{"compound": "zinc-blende BN", "system": "Mg on the B site adjacent to C on the N site, charge +1, spin 1/2, about C1 symmetry, nucleus: N with 4 B at 1.55 to 1.57 Å, 2.39 Å from the atom with the most spin", "method": "HSE06", "remark": "probably depends on the cell's size", "principal component of A(¹⁴N) with the smallest absolute value [MHz]": 0.88, "¹⁴N principal hyperfine coupling constant (middle by magnitude) [MHz]": 0.94, "largest-magnitude principal value of the ¹⁴N hyperfine tensor [MHz]": 12.7, "core-polarization contribution to the ¹⁴N isotropic hyperfine coupling constant [MHz]": -3.83}
{"compound": "wurtzite AlN", "space_group": "P63mc", "system": "Hf on Al's site next to interstitial H, charge +1, spin 1/2, about Cs symmetry, nucleus: N with 3 Al at 1.90 to 1.92 Å and 1 Hf at 2.06 Å, 2.19 Å from the atom with the most spin", "method": "HSE06", "remark": "this charge is never the stable one", "principal component of A(¹⁴N) with the smallest absolute value [MHz]": 3.61, "¹⁴N principal hyperfine coupling constant (middle by magnitude) [MHz]": 3.62, "largest-magnitude principal value of the ¹⁴N hyperfine tensor [MHz]": 12.8, "core-polarization contribution to the ¹⁴N isotropic hyperfine coupling constant [MHz]": -2.73}
{"compound": "wurtzite GaN", "space_group": "P63mc", "system": "Sc on Ga's site next to interstitial N, charge +2, spin 1/2, about Cs symmetry, nucleus: N with 1 N at 1.18 Å, 1 Ga at 2.04 Å and 1 Sc at 2.37 Å, part of the defect and with the most spin, mean of 2 alike", "method": "HSE06", "principal component of A(¹⁴N) with the smallest absolute value [MHz]": -9.42, "¹⁴N principal hyperfine coupling constant (middle by magnitude) [MHz]": -9.64, "largest-magnitude principal value of the ¹⁴N hyperfine tensor [MHz]": 55.9, "core-polarization contribution to the ¹⁴N isotropic hyperfine coupling constant [MHz]": -20.8}